DFT results

compound & symmetry & system & functional & calculated width of the largest electronic gap close to E$_F$ [eV] & calculated electronic gap between occupied and empty levels [eV] \\
\hline
molybdenite (moly disulfide) & P6$_3$/mmc & Br substitutional on S, on 1 of 16 sublattice sites & LDA & 0.459 & 0.000 \\